Calculated properties

chalcopyrite AgAlSe2, (001) plane strained biaxially by -1% | SevenNet-l3i5 (machine-learned potential) | E_strain 0.762 meV per atom | avg. in-plane stress (+ = tension) -0.482 GPa
NaCl-type SnSe, (111) plane strained biaxially by +2.25% | AM05 | E_strain 6.641 meV per atom | avg. in-plane stress (+ = tension) 1.706 GPa
Cr3Si-type V3Pt, -3% axial strain in the [111] direction | MEAM (force field) | E_strain 4.952 meV per atom | uniaxial stress (tension positive) -3.853 GPa
Co2WSi3 [P-4m2, tetragonal], (001) plane strained biaxially by +1.6% | PET-OMat-S (machine-learned potential) | E_strain 6.369 meV per atom | avg. in-plane stress (+ = tension) 4.668 GPa
TaW7 [P4/mmm], +1% biaxial strain in the (100) plane | GFN1-xTB (tight binding) | E_strain 6.153 meV per atom | avg. in-plane stress (+ = tension) 5.649 GPa
Mn5FePt2Ni8 [P-1, triclinic], (001) plane strained biaxially by -3% | SevenNet-l3i5 (machine-learned potential) | E_strain 15.31 meV per atom | avg. in-plane stress (+ = tension) -6.890 GPa
rock-salt RbF, +1% axial strain in the [110] direction | PET-OMat-S+D3(BJ) (machine-learned potential) | E_strain 0.202 meV per atom | uniaxial stress (tension positive) 0.302 GPa
cubic Mn3Ga [Fm-3m, cubic], (111) plane strained biaxially by +1% | r2SCAN (remark: doubtful) | E_strain 1.618 meV per atom | avg. in-plane stress (+ = tension) 2.315 GPa
Fe3Al2 [Fdd2], -2.4% biaxial strain in the (010) plane | PBEsol (remark: doubtful) | E_strain 13.82 meV per atom
CaSc2O4 [Pnma, orthorhombic], +5.4% [100]/[010] shear strain | PBEsol | E_strain 7.914 meV per atom | shear stress component 4.043 GPa
AgBC4PN3 [R3m, rhombohedral], +2.4% axial strain in the [11-20] direction | PBEsol | E_strain 0.427 meV per atom | uniaxial stress (tension positive) 0.311 GPa
Mn2FePd6 [Fmmm], +4.5% shear strain between [100] and [010] | MACE-MPA-0 (machine-learned potential) (remark: not the ground state) | E_strain 8.011 meV per atom | shear stress component 3.789 GPa
SrAg4Zn [P-6m2, hexagonal], (0001) plane strained biaxially by +2% | SevenNet-0 (machine-learned potential) | E_strain 3.783 meV per atom | avg. in-plane stress (+ = tension) 1.345 GPa
Ba2SiO4 [P21/m], -1.2% biaxial strain in the (100) plane | PBEsol | E_strain 1.552 meV per atom | avg. in-plane stress (+ = tension) -1.079 GPa
ordered CoGa0.8Al0.2 [P4/mmm, tetragonal], -0.75% axial strain in the [110] direction | PET-OMat-S (machine-learned potential) | E_strain 0.361 meV per atom | uniaxial stress (tension positive) -1.281 GPa
kesterite-type Cu2ZnSnSe4, +1.5% [100]/[001] shear strain | r2SCAN | E_strain 0.631 meV per atom | shear stress component 0.569 GPa
Ga2S2Te [I41md, tetragonal], +0.5% axial strain in the [100] direction | SevenNet-l3i5 (machine-learned potential) | E_strain 0.085 meV per atom | uniaxial stress (tension positive) 0.197 GPa
ordered In0.6Ga0.4As0.2Sb0.8 [R3m, rhombohedral], (0001) plane strained biaxially by +1% | PET-OMAD-S (machine-learned potential) | E_strain 1.709 meV per atom | avg. in-plane stress (+ = tension) 0.890 GPa
In4Al3NAs6 [R3m, rhombohedral], (0001) plane strained biaxially by +3% | PBEsol | E_strain 17.01 meV per atom | avg. in-plane stress (+ = tension) 3.681 GPa
Nb3B4 [Immm, orthorhombic], +1.5% [010]/[100] shear strain | SevenNet-0 (machine-learned potential) | E_strain 0.725 meV per atom | shear stress component 1.471 GPa
InGa6As5Bi2 [Imm2, orthorhombic], (001) plane strained biaxially by +0.75% | PET-MAD-S 1.6 (machine-learned potential) | E_strain 0.777 meV per atom | avg. in-plane stress (+ = tension) 0.635 GPa
NaLi3Au4Br8 [R-3m], +2.4% biaxial strain in the (0001) plane | vdW-DF2 | E_strain 2.960 meV per atom | avg. in-plane stress (+ = tension) 0.610 GPa
Sr3MoO6 [C2/m], -0.75% uniaxial strain along [010] | r2SCAN | E_strain 0.388 meV per atom | uniaxial stress (tension positive) -0.950 GPa
MgTaCo4Ga2 [P4/mmm, tetragonal], uniaxially strained by +2.25% along [110], zero transverse strain | SevenNet-0 (machine-learned potential) | E_strain 3.894 meV per atom | uniaxial stress (tension positive) 4.206 GPa
Cu2CdSiS4 [Pmn21], +1.5% biaxial strain in the (010) plane | SevenNet-l3i5 (machine-learned potential) | E_strain 3.063 meV per atom | avg. in-plane stress (+ = tension) 1.668 GPa
ordered Mg3PdAl0.5Ga0.5 [Pmm2, orthorhombic], +1% axial strain in the [010] direction | HSE12s (remark: doubtful) | E_strain 0.436 meV per atom
ZrSiC2 [P3m1, trigonal], (0001) plane strained biaxially by -1.5% | PBEsol | E_strain 5.794 meV per atom | avg. in-plane stress (+ = tension) -4.561 GPa
AgGaP2Se6 [P-31c], +1% biaxial strain in the (0001) plane | CHGNet 0.3.0+D3(BJ) (machine-learned potential) (remark: doubtful: it relaxed to a cell whose proportions differ from the given one's by over 8%) | E_strain 0.649 meV per atom | avg. in-plane stress (+ = tension) 0.392 GPa
Ti2RuNiBi2 [I-42d], +0.8% biaxial strain in the (001) plane | PET-MAD-S 1.6 (machine-learned potential) | E_strain 1.567 meV per atom | avg. in-plane stress (+ = tension) 1.619 GPa
ordered In0.375Ga0.5Al0.125As [Pm, monoclinic], (010) plane strained biaxially by +2% | r2SCAN | E_strain 8.310 meV per atom | avg. in-plane stress (+ = tension) 2.660 GPa
CdAl2O4 [P21/m, monoclinic], (001) plane strained biaxially by -1% | r2SCAN | E_strain 2.788 meV per atom | avg. in-plane stress (+ = tension) -4.171 GPa
SrSbAsO6 [P312, trigonal], +4.5% [1-100]/[0001] shear strain | SevenNet-l3i5 (machine-learned potential) | E_strain 3.342 meV per atom | shear stress component 1.693 GPa